Computed values

neutral Ni atom interacting with a neutral Rh atom in vacuum, lowest-energy electronic solution found, vs. two non-interacting atoms | scalar-relativistic Hartree-Fock (remark: not checked against measurements) | V(r = 1.3 Å) 32.81 eV | V(r = 1.4 Å) 22.18 eV | V(r = 1.5 Å) 14.92 eV | V(r = 1.6 Å) 10.26 eV | V(r = 1.8 Å) 4.783 eV | V(r = 2 Å) 2.214 eV
neutral Be atom interacting with a neutral N atom in vacuum, lowest-energy electronic solution found, vs. two non-interacting atoms | scalar-relativistic Hartree-Fock (remark: not checked against measurements) | V(r = 0.6 Å) 56.50 eV | V(r = 0.7 Å) 37.27 eV | V(r = 0.8 Å) 23.57 eV | V(r = 0.9 Å) 13.48 eV | V(r = 1 Å) 7.436 eV | V(r = 1.1 Å) 4.067 eV
neutral Y atom interacting with a neutral Ir atom in vacuum, lowest-energy electronic solution found, vs. two non-interacting atoms | scalar-relativistic CCSD(T) (remark: not checked against measurements; lacks spin-orbit coupling, which matters here) | V(r = 1.8 Å) -2.121 eV | V(r = 2 Å) -4.885 eV
neutral Be atom interacting with a neutral Ba atom in vacuum, lowest-energy electronic solution found, vs. two non-interacting atoms | scalar-relativistic Hartree-Fock (remark: not checked against measurements) | V(r = 2.6 Å) 0.628 eV